non-crystalline HfO2 with 6.7 surface OH groups per square nanometer, reaction Mo(CO)6 → Mo(CO)5* + CO, in-plane cell area 1.19 nm², pressure of the gas 10 Pa by transition-state theory on ωB97M-V//r2SCAN+rVV10 (remark: r2SCAN+rVV10 missed its lab check on sticking probabilities; one patch of a glass that a learned potential made) => Arrhenius activation energy at 250 °C, relative to the adsorbed state 1.15 eV, log k (base 10, k in s⁻¹) for the surface reaction from the adsorbed state at 250 °C 1.8, log10 of the backward rate constant (s⁻¹) at 250 °C 6.4, log10 of the reaction probability at 250 °C -8.4
α-quartz silica, oxygen–oxygen complex (O_i–O_i), charge -1, spin 1/2, about C1 symmetry, nucleus: O with 1 O at 1.31 Å and 1 Si at 1.97 Å, part of the defect, 1.31 Å from the atom with the most spin by r2SCAN on HSE06 geometries (remark: in a test radical the isotropic part was over 25% off the all-electron value) => ¹⁷O isotropic hyperfine coupling constant -59.3 MHz, ¹⁷O anisotropic HFCC A_aniso (A∥ = A_iso + 2A_aniso) -78.1 MHz
dissociation of adsorbed CH2CHCH2O into adsorbed CH2CHCH2 and O on Rh(111) by RPBE//rev-vdW-DF2 (remark: not checked against measurements) => reaction energy E_rxn, non-interacting separate adsorbates -0.71 eV
HBr adsorbed on W(110) by detailed balance with unit sticking on r2SCAN+rVV10//rev-vdW-DF2 (remark: the same calculation in rev-vdW-DF2 missed its lab check on binding energies) => base-10 logarithm of the desorption rate constant in s⁻¹ at 200 °C 9.3, base-10 logarithm of the desorption rate constant in s⁻¹ at 300 °C 10.1, base-10 logarithm of the desorption rate constant in s⁻¹ at 400 °C 10.7
reduced-density amorphous InGaZnO4 (ρ = 5.53 g cm⁻³), O atom (bonded to 1 In and 3 Zn; 3.81 Å from the defect) at an O vacancy (charge 0; the missing O was bonded to 1 In, 1 Ga and 1 Zn; nearest metals Ga at 1.6 Å, In at 1.8 Å, Zn at 1.9 Å, Zn at 3.1 Å and Zn at 3.1 Å) by HSE06 on r2SCAN geometries (remark: such values missed their lab check; a learned potential made the glass; includes a lasting rearrangement of the glass) => ¹⁷O quadrupolar coupling constant C_Q -3.84 MHz
TaSi2 (space group P6222), Cl on Si's site by LAK + defect scattering theory (remark: not checked against measurements) => Δρ0,avg/c in the dilute limit 47.6 μΩ cm per at.%
an O dangling bond (backed by one Si) with F in place of the O near the interface of SiO2 on Si0.75Ge0.25(110) strained to Si, 5.8 Å into the amorphous SiO2 from interface 1 by HSE (remark: one site in one model; not checked against measurements) => passivation reaction energy (negative if exothermic) exchanging atoms with F2 molecules and O2 molecules (Fermi level at mid-gap of Si0.75Ge0.25) -2.74 eV
single C-for-Nb substitution 1.2 Å under the terminating Si plane of NbSi2(10-12), C moves off-site on relaxation by rev-vdW-DF2 (remark: metastable, as the impurity lies over 1 eV lower away from the site) => z(C) − z(top atoms of clean surface) -1.12 Å, C displacement from the ideal lattice site 1.50 Å, d_min(C–Si) 1.96 Å, d_min(C–Nb) 2.06 Å, QTAIM charge of C -1.89 e, max. host atom displacement 0.85 Å
clean TiN(100), reaction [C5H9O2]* + Ru(tmm)(CO)3 → [C5H9O2]Ru(tmm)(CO)2* + CO (Ru(tmm)(CO)3 = tricarbonyl(trimethylenemethane)ruthenium) at a full inhibitor layer of pivalic acid (bound by tBuCOOH → C5H9O2* + ½ H2; 3.9 per nm²), in-plane cell area 1.78 nm², pressure of the gas 10 Pa by transition-state theory on rev-vdW-DF2//r2SCAN+rVV10 (remark: not checked against measurements; from a constrained structure, not a true saddle; its electronic state is in doubt; the final products' energy is unknown; the reference layer relaxed to a lower form; with estimated vibrations) => log10 of the net rate per site in s⁻¹ at 150 °C, ignoring competing reactions -109.2, log10 of the net rate per site in s⁻¹ at 250 °C, ignoring competing reactions -88.8, log10 of the net rate per site in s⁻¹ at 350 °C, ignoring competing reactions -74.9
polar orthorhombic (Pca21) HfO2 with La on 6.25% of the cation sites and compensating vacancies on 1.56% of the O sites, (001) film, +1% biaxial strain, Hf30La2O63 SQS cell, single domain, axis 1 = long axis, axis 3 ∥ P (fluorite reference) by r²SCAN (remark: not checked against measurements) => elastic tensor component C44 87 GPa, elastic tensor component C55 66 GPa, elastic tensor component C66 103 GPa
AlN with 25% cation-site Cr doping in the layered-hexagonal (h-BN-type) phase, layers held planar, zero pressure, one Al36Cr12N48 SQS by r²SCAN (remark: not checked against measurements; a structure has almost no gap, so the k-mesh may be too coarse; an electronic state is unsure) => energy relative to the wurtzite-type (B4) structure 60.8 meV per formula unit
adsorbate-free Cu(100) surface, ordered monolayer of the alkyne C14H26 (R-C≡CH → RCC* + ½ H2, R = dodecyl), 3.94 molecules per square nanometre, with 1 in the computational cell by rev-vdW-DF2 (remark: this kind of calculation missed its lab check; such changes were mostly too negative) => work function shift relative to the uncoated surface -1.55 eV
gaseous [InI3]2, name: indium triiodide dimer by binary-encounter-Bethe (BEB) theory on Hartree-Fock orbitals with an ωB97M-V threshold (remark: not checked against measurements) => maximum of the total ionization cross section σ_ion(E) for electron collisions 35.7 Å², peak position of the electron-impact ionization cross section 58 eV
clean Si0.75Ge0.25(001)-2×1, band of the rock of SiH2 bonded to Si (mixed with the wag of SiH2 bonded to Si; one mode per cell) at the reacting site after the step Si2H6(g) → Si2H5* + H* (at the two atoms of one dimer (bare Si and bare Si)), A_cell = 2.4 nm² by GGA-PBEsol (remark: the product may have lower forms) => harmonic frequency 501 cm-1
gaseous TeI⁺, triplet, cation of: tellurium monoiodide by r2SCAN-D4//ωB97X-D3(BJ) (remark: the singlet is spin-contaminated, so the true gap is probably about twice this) => ΔE(triplet → singlet) excluding zero-point energy 0.25 eV
single F-for-Ti substitution 1.3 Å under the terminating Al plane of Al3Ti(110), F moves off-site on relaxation by rev-vdW-DF2 (remark: metastable, as the impurity lies lower away from the site) => z(F) − z(top atoms of clean surface) 0.11 Å, F displacement from the ideal lattice site 2.16 Å, d_min(F–Al) 1.86 Å, QTAIM charge of F -1.00 e, max. host atom displacement 0.51 Å